DFT results

TaIr in Pmma, (0 1 1) surface plane by r²SCAN -> γ$_{surf}$ 2.68 J/m^2
SiS2F12 in R-3, (0001) surface by r2SCAN+rVV10 -> γ$_{surf}$ 0.06 J/m^2
(SF$_3$)(BF$_4$) (trifluorosulfonium tetrafluoroborate) in P6$_3$mc, (21$\bar{3}$0) surface plane by r2SCAN+rVV10 -> γ$_{surf}$ 0.15 J/m^2
Na$_3$F$_2$ in R$\bar{3}$m, (01$\bar{1}$5) surface plane by r²SCAN -> γ$_{surf}$ 0.25 J/m^2
Ca$_3$Mg$_6$Si$_5$ in P6$_3$/m, (11$\bar{2}$0) surface plane by r²SCAN -> γ$_{surf}$ 0.90 J/m^2
FeSeS in Pbca, (0 1 1) surface plane, no spin by r2SCAN+rVV10 -> γ$_{surf}$ 1.36 J/m^2
ordered PbSe$_{0.5}$S$_{0.5}$ in R$\bar{3}$m, (21$\bar{3}$4) surface plane by r2SCAN+rVV10 -> γ$_{surf}$ 0.43 J/m^2
CaAuSn in F$\bar{4}$3m, (3 1 0) surface plane by r²SCAN -> γ$_{surf}$ 0.85 J/m^2
Ag$_2$Zn$_3$ThTe$_2$O$_{12}$ in I4$_1$/acd, (1 1 2) surface plane by r²SCAN -> γ$_{surf}$ 1.26 J/m^2
Li$_3$Pd$_2$Be$_{13}$ in P$\bar{6}$m2, (10$\bar{1}$2) surface plane by r²SCAN -> γ$_{surf}$ 1.94 J/m^2
Be$_2$Si$_2$As$_3$P in C2, (2 0 $\bar{1}$) surface plane by r²SCAN -> γ$_{surf}$ 1.13 J/m^2
Cs$_2$RbInBiAs in Ima2, (0 1 0) surface plane by r2SCAN+rVV10 -> γ$_{surf}$ 0.17 J/m^2
NiTaVO$_6$ in C2/m, (0 2 1) surface plane by r²SCAN (remark: perhaps lowered by a distortion) -> γ$_{surf}$ 0.93 J/m^2
TiO2 in C2/m, (10-1) surface by r²SCAN -> γ$_{surf}$ 0.36 J/m^2 [lab value: TiO2 (rutile, P42/mnm): mean surface energy 2.2 J/m² (calorimetry)]
TaMo in Cmmm, (1 1 1) surface plane by r²SCAN -> γ$_{surf}$ 3.19 J/m^2
Ag2HgSiTe2Se2 in C2, (100) surface by r2SCAN+rVV10 -> γ$_{surf}$ 0.33 J/m^2
Fe2Se3S in Pm, (010) surface, no spin by r2SCAN+rVV10 -> γ$_{surf}$ 1.45 J/m^2
coesite (SiO2) in C2/c, (010) surface by r²SCAN -> γ$_{surf}$ 1.52 J/m^2 [lab value: SiO2 (amorphous): mean surface energy 0.26 J/m² (siloxane (Si-O-Si) surface)]
rutile CrO2 in P42/mnm, (001) surface by r²SCAN -> γ$_{surf}$ 1.29 J/m^2
LiAuGe$_2$Cl$_6$ in R$\bar{3}$, (11$\bar{2}$0) surface plane by r²SCAN -> γ$_{surf}$ 0.03 J/m^2
Bi$_2$Nb$_9$O$_7$ in I4mm, (0 0 1) surface plane by r²SCAN -> γ$_{surf}$ 0.42 J/m^2
NaTaNb$_2$O$_5$F$_6$ in C2/c, (1 0 $\bar{1}$) surface plane by r²SCAN -> γ$_{surf}$ 0.45 J/m^2
MgBe$_4$Se$_5$ in P2$_1$, (1 0 1) surface plane by r2SCAN+rVV10 -> γ$_{surf}$ 0.60 J/m^2
Fe$_3$CoSi$_4$ in P3, (01$\bar{1}$1) surface plane by GGA-PBEsol -> γ$_{surf}$ 2.69 J/m^2
AlGe2AsO8 in Immm, (130) surface by r²SCAN -> γ$_{surf}$ 1.36 J/m^2
Sc$_5$As$_3$Te$_2$ in R$\bar{3}$m, (01$\bar{1}$2) surface plane by r²SCAN -> γ$_{surf}$ 0.88 J/m^2
Sc$_4$Co$_2$Cd$_2$In$_3$ in P2/m, (1 0 0) surface plane by r²SCAN -> γ$_{surf}$ 1.13 J/m^2
GdBiCr$_2$O$_6$ in Pmc2$_1$, (0 1 0) surface plane by r²SCAN -> γ$_{surf}$ 1.37 J/m^2
Cs4Te3S3 in P1, (101) surface by r2SCAN+rVV10 -> γ$_{surf}$ 0.26 J/m^2
AgIn$_3$ in Pm$\bar{3}$m, (2 2 1) surface plane by GGA-PBEsol -> γ$_{surf}$ 0.46 J/m^2
Ta$_6$AlSn in Pm$\bar{3}$, (1 1 1) surface plane by GGA-PBEsol -> γ$_{surf}$ 2.14 J/m^2
Ca$_6$ZrO$_8$ in Fm$\bar{3}$m, (2 1 0) surface plane by r²SCAN -> γ$_{surf}$ 1.31 J/m^2